DFT results

formula	case	method	remark	result
clean TiN(100) slab	surface Ti atom (bonded to 5 N, and to F of the adsorbate; 0.1 Å below the adsorbate-free surface's top heavy atom; one of 4 alike) beside the adsorbed product of the step WF5* → WF4* + F* (earlier: WF6 dissociates at its bond to F), surface coverage 0.86 nm⁻²	PBEsol ΔSCF on r2SCAN+rVV10 geometries	its lab check passed, but had no case like this; its calibration, in a metal, may not carry over; the product may have lower forms	Ti 2p3/2 binding energy (referenced to the Fermi level, calibrated to one measured line) 454.91 eV
bare Ti(0001) surface	surface Ti atom (bonded to H and 9 Ti; 0.1 Å below the adsorbate-free surface's top heavy atom; one of 2 alike) beside reacted SiMe3(NMe2) (split into C5H14NSi (on Ti) and H (on Ti)), surface coverage 0.84 nm⁻²	RPBE ΔSCF on r2SCAN+rVV10 geometries	its lab check passed, but had no case like this; other products may be lower	Ti 2p3/2 binding energy (referenced to the Fermi level, calibrated to one measured line) 453.67 eV; Ti 2p3/2 CLS relative to the substrate component -0.06 eV